DFT results

Within r2SCAN0, CuAgZnTiS4 (I-4) is found to have an atomic volume of 20.3 Å³ per atom.
Ti5Re3 (P4/mmm) was studied in PET-MAD-S 1.6 (machine-learned potential), where its atomic volume equals 15.7 Å³ per atom.
Within DFT-PBEsol, GaAl3N4 (C2/m) (-1% isotropic strain within the (001) plane) is found to have an atomic volume of 8.5 Å³ per atom.
Within DFT (LDA), TiPt2S2Se4 (C2/m) is found to have an atomic volume of 19.3 Å³ per atom.
Within r2SCAN+SOC, InZn2 (I4/mmm) is found to have an atomic volume of 18.2 Å³ per atom.
Within hybrid DFT (HSE06), BaCaCuGe (R3m) is found to have an atomic volume of 33.6 Å³ per atom.
BaSrCa2Au4Ag4 (C2/m) was studied in DFT-PBEsol, where its atomic volume equals 24.1 Å³ per atom.
Within r2SCAN+D3(BJ)-ATM, Y6Zn3AlGa2 (Immm) (under uniaxial strain of +3.6% in the [001] direction) is found to have an atomic volume of 23.0 Å³ per atom.